Crystal, System, Method, Remark, Result
reaction SiF* + H* → HF* + Si* on Si-terminated C54-TiSi2(111), -, harmonic transition-state theory on rev-vdW-DF2, "this method missed its lab check on barriers; a lower path, on which other bonds change too, may exist", "log₁₀(k1/s⁻¹), forward step, per site with θ = 1 for each adsorbed reactant, T = 200 °C -4.7; log₁₀(k1/s⁻¹), forward step, per site with θ = 1 for each adsorbed reactant, T = 300 °C -1.5; log₁₀(k1/s⁻¹), forward step, per site with θ = 1 for each adsorbed reactant, T = 400 °C 0.7"
acac-release step BHOC(CH3)(CHC(CH3)(O))* ⟶ acac* + BH* at the Co(0001) surface, acac: acetylacetonate, harmonic transition-state theory on optB88-vdW//rev-vdW-DF2, the same calculation in rev-vdW-DF2 missed its lab check on barriers, "200 °C forward rate constant, log10(k/s⁻¹) 1.6; 300 °C forward rate constant, log10(k/s⁻¹) 3.6; 400 °C forward rate constant, log10(k/s⁻¹) 5.1; 300 °C reverse rate constant per site at unit coverages, log10(k/s⁻¹) 7.4"
elementary step Rh(CH2CHCH2)(CO)2* + O* → Rh(CO)2* + CH2CHCH2O* on Rh(111), -, harmonic transition-state theory on RPBE//rev-vdW-DF2, "the saddle is only one stage's, and another may be higher; DFT didn't follow the whole path", "log₁₀(k1/s⁻¹), forward step, per site with θ = 1 for each adsorbed reactant, T = 200 °C -5.7; log₁₀(k1/s⁻¹), forward step, per site with θ = 1 for each adsorbed reactant, T = 300 °C -2.4; log₁₀(k1/s⁻¹), forward step, per site with θ = 1 for each adsorbed reactant, T = 400 °C -0.1; 300 °C reverse rate constant per site at unit coverages, log10(k/s⁻¹) 6.7"
surface reaction SiCl3F* → SiCl2F* + Cl* on the Si-terminated MnP-type RhSi(011) surface (axes b < a < c), -, harmonic transition-state theory on r2SCAN+rVV10//rev-vdW-DF2, the same calculation in rev-vdW-DF2 missed its lab check on barriers; further bonds break past the saddle, "200 °C forward rate constant, log10(k/s⁻¹) 3.2; 300 °C forward rate constant, log10(k/s⁻¹) 4.7; 400 °C forward rate constant, log10(k/s⁻¹) 5.9; 300 °C reverse rate constant per site at unit coverages, log10(k/s⁻¹) -7.2; log10 of the reactive sticking coefficient at 300 °C -7.4"
the reaction cyclo[CH(SiH2)CHCHCHCH]* → cyclo[CH(SiH)CHCHCHCH]* + H* on Si-terminated Mo3Si(110), -, harmonic transition-state theory on optB88-vdW//rev-vdW-DF2, the same calculation in rev-vdW-DF2 missed its lab check on barriers, "200 °C forward rate constant, log10(k/s⁻¹) 9.6; 300 °C forward rate constant, log10(k/s⁻¹) 10.5; 400 °C forward rate constant, log10(k/s⁻¹) 11.2; 300 °C reverse rate constant per site at unit coverages, log10(k/s⁻¹) 13.1"
elementary step AlClI* + * → AlCl* + I* on Al3Ti(110) with Al termination, -, harmonic transition-state theory on r2SCAN+rVV10//rev-vdW-DF2, the same calculation in rev-vdW-DF2 missed its lab check on barriers, "200 °C forward rate constant, log10(k/s⁻¹) 10.4; 300 °C forward rate constant, log10(k/s⁻¹) 10.8; 400 °C forward rate constant, log10(k/s⁻¹) 11.0; 300 °C reverse rate constant per site at unit coverages, log10(k/s⁻¹) 12.4"
the reaction CH3NH2* → CH3* + NH2* on Al/Rh-terminated RhAl(110), -, harmonic transition-state theory on optB88-vdW//rev-vdW-DF2, the same calculation in rev-vdW-DF2 missed its lab check on barriers, "200 °C forward rate constant, log10(k/s⁻¹) -7.1; 300 °C forward rate constant, log10(k/s⁻¹) -3.6; 400 °C forward rate constant, log10(k/s⁻¹) -1.2; 300 °C reverse rate constant per site at unit coverages, log10(k/s⁻¹) -3.3; log10 of the reactive sticking coefficient at 300 °C -11.1"
Al(N(CH3)2)3F(ad) → Al(N(CH3)2)3(ad) + F(ad) on RuAl(100) (Al-terminated), -, harmonic transition-state theory on RPBE//rev-vdW-DF2, -, "200 °C forward rate constant, log10(k/s⁻¹) 10.2; 300 °C forward rate constant, log10(k/s⁻¹) 10.8; 400 °C forward rate constant, log10(k/s⁻¹) 11.2; 300 °C reverse rate constant per site at unit coverages, log10(k/s⁻¹) 8.3"
elementary step TaI3* + * → TaI2* + I* on TaSi2(10-12) with Si termination, -, harmonic transition-state theory on r2SCAN+rVV10//rev-vdW-DF2, the same calculation in rev-vdW-DF2 missed its lab check on barriers; the surface itself rearranges, "200 °C forward rate constant, log10(k/s⁻¹) 9.3; 300 °C forward rate constant, log10(k/s⁻¹) 9.9; 400 °C forward rate constant, log10(k/s⁻¹) 10.3; 300 °C reverse rate constant per site at unit coverages, log10(k/s⁻¹) 9.6"
splitting of AlH(CH3)* into AlH* and CH3* on Al-terminated γ-TiAl(110), -, harmonic transition-state theory on r2SCAN+rVV10//rev-vdW-DF2, the same calculation in rev-vdW-DF2 missed its lab check on barriers; no saddle was found on the path; the slab's lower magnetic state isn't used, "200 °C forward rate constant, log10(k/s⁻¹) 7.9; 300 °C forward rate constant, log10(k/s⁻¹) 8.9; 400 °C forward rate constant, log10(k/s⁻¹) 9.6; 300 °C reverse rate constant per site at unit coverages, log10(k/s⁻¹) 12.2"
the reaction SiH4* → SiH3* + H* on Mo(110) precovered with 10.7 O per nm², 1.12 nm² cell, harmonic transition-state theory on optB88-vdW//rev-vdW-DF2, the same calculation in rev-vdW-DF2 missed its lab check on clean surfaces' barriers; an adsorbed state may be short-lived; it may split as it lands; the layer has a lower arrangement that the search missed, "200 °C forward rate constant, log10(k/s⁻¹) 7.0; 300 °C forward rate constant, log10(k/s⁻¹) 7.9; 400 °C forward rate constant, log10(k/s⁻¹) 8.6"
CH2NH* → CH2* + NH* on N/Ti-terminated TiN(100), -, harmonic transition-state theory on rev-vdW-DF2, "this method missed its lab check on barriers; the barrier may be too low, as DFT didn't follow the whole path", "200 °C forward rate constant, log10(k/s⁻¹) -5.4; 300 °C forward rate constant, log10(k/s⁻¹) -2.1; 400 °C forward rate constant, log10(k/s⁻¹) 0.2; 300 °C reverse rate constant per site at unit coverages, log10(k/s⁻¹) 7.6; log10 of the reactive sticking coefficient at 300 °C -9.9"